Computed values

## PbMg2SeTe2 (space group Cm)
PBEsol results
formation energy: -0.67 eV per atom

## fluorite-type NiSi2, uniaxial [110] strain of -2%
GFN1-xTB (tight binding) results
lowest optical phonon frequency at Γ (imaginary shown as negative): 131.5 1/cm

## hexagonal WC (space group P-6m2, No. 187)
r2SCAN results
density of states N(E) averaged over approximately EF ± 0.2 eV: 0.134 states/eV per atom
polarization-averaged intraband plasma energy: 3.243 eV
in-plane Drude plasma frequency: 3.266 eV
free-carrier plasma energy in the c direction: 3.196 eV
directionally averaged resistivity–mean free path product: 26.77 10⁻¹⁶ Ω m²
(ρλ)_ab: 25.45 10⁻¹⁶ Ω m²

## Pb2ZrHfO6 (space group P4mm, No. 99)
PBEsol results
theoretical minimum vertical band gap: 2.409 eV

## nitratine (NaNO3) (space group R-3c, No. 167), under an applied pressure of 6 GPa
PBE results
remark: doubtful
lowest optical phonon frequency at Γ (imaginary shown as negative): 34.11 1/cm

## MnWF6 (space group R-3, No. 148), -0.8% biaxial strain parallel to (0001)
PBE results
density of states N(E) averaged over approximately EF ± 0.2 eV: 0.825 states/eV per atom
spin polarisation in the vicinity of the Fermi level: -100 %
highest spin magnetic moment among all atomic sites: 4.517 μ_B

## HfZrSnO6 (space group P3m1, No. 156)
HSE06@PBE results
theoretical minimum vertical band gap: 4.510 eV

## TaGeSi (space group P3_212, No. 153)
PET-OMat-S (machine-learned potential) results
formation energy: -0.32 eV per atom

## calcite LuBO3 (space group R-3c), +2% biaxial strain in the (0001) plane, other dimensions held
PBEsol results
hole effective mass (harmonic mean over directions): 1.324 m_0
strain energy Es: 10.53 meV per atom
mean in-plane stress σ∥ (positive = tensile): 7.742 GPa

## ordered Ge0.25Si0.75O2 (space group C2, No. 5), -1% biaxial strain parallel to (001)
GLLB-SC results
me*: 0.71 m_0

## ordered Cd0.5Zn0.5S (space group P3m1, No. 156), lattice parameters set to CdZnSe2 values
PW91 results
hole effective mass (harmonic mean over directions): 0.340 m_0

## Bi2Te2Se, sheet, +2% biaxial strain in its plane
MS2 results
theoretical minimum vertical band gap: 1.297 eV

## AuNiCd2Pb2 (space group F222, No. 22)
PBE results
crystal density: 11.06 g/cm³
mean distance to the closest neighbouring atom: 2.877 Å
a: 5.444 Å
length of lattice vector b: 9.918 Å
c: 9.955 Å
average Ni-site bond length (10 nearest neighbors): 2.908 Å

## TiSe2 (space group Fm-3m, No. 225), under an applied pressure of 2 GPa
LDA results
magnetic moment per atom: 0.11 μB per atom

## Pb3HfNb2O9 (space group Cmmm)
PBE results
density of states N(E) averaged over approximately EF ± 0.4 eV: 0.322 states/eV per atom

## ordered Ba0.5Sr0.5O (space group R-3m, No. 166), -4.5% biaxial strain parallel to (0001)
r2SCAN results
volume per atom: 18.0 Å³ per atom